{"compound": "Sc2RhIr", "space_group": "P4/mmm", "system": "spin-orbit: if heavy", "method": "the Boltzmann equation for a metal (on r2SCAN's electron-phonon coupling, with PBEsol's spin-orbit correction)", "phonon-limited resistivity at 300 K in r2SCAN, with any correction for spin-orbit coupling [μΩ cm]": 4.81, "phonon-limited resistivity at 300 K along the best direction in r2SCAN, with any correction for spin-orbit coupling [μΩ cm]": 4.78, "ratio of the highest to the lowest resistivity by direction in r2SCAN, with any correction for spin-orbit coupling": 1.02, "mean free path of electrons at 300 K in r2SCAN, with any correction for spin-orbit coupling [nm]": 54.9, "Drude lifetime of the electrons at 300 K in r2SCAN, with any correction for spin-orbit coupling [fs]": 75.3, "resistivity at 300 K of a square wire 8 nm wide in r2SCAN, with any correction for spin-orbit coupling [μΩ cm]": 28.9}
{"compound": "B4 Mo1 Ru1", "space_group": "Pmmn", "system": "spin-orbit: if heavy", "method": "phonons alone in r2SCAN, at 300 K", "phonon-limited resistivity at 300 K in r2SCAN, with any correction for spin-orbit coupling [μΩ cm]": 10.89, "mean free path of electrons at 300 K in r2SCAN, with any correction for spin-orbit coupling [nm]": 15.1}
{"compound": "Ru4 Sc1 Zr3", "space_group": "Im-3m", "system": "spin-orbit: if heavy", "method": "phonons alone in r2SCAN, at 300 K", "phonon-limited resistivity at 300 K in r2SCAN, with any correction for spin-orbit coupling [μΩ cm]": 3.86, "mean free path of electrons at 300 K in r2SCAN, with any correction for spin-orbit coupling [nm]": 41.4}
{"compound": "ζ-Ta4C3", "system": "spin-orbit: if heavy", "method": "the Boltzmann equation for a metal (on r2SCAN's electron-phonon coupling, with PBEsol's spin-orbit correction)", "phonon-limited resistivity at 300 K in r2SCAN, with any correction for spin-orbit coupling [μΩ cm]": 24.47, "phonon-limited resistivity at 300 K along the best direction in r2SCAN, with any correction for spin-orbit coupling [μΩ cm]": 20.43, "ratio of the highest to the lowest resistivity by direction in r2SCAN, with any correction for spin-orbit coupling": 1.98, "mean free path of electrons at 300 K in r2SCAN, with any correction for spin-orbit coupling [nm]": 9.3, "Drude lifetime of the electrons at 300 K [fs]": 13.7, "resistivity at 300 K of a square wire 8 nm wide in r2SCAN, with any correction for spin-orbit coupling [μΩ cm]": 40.1}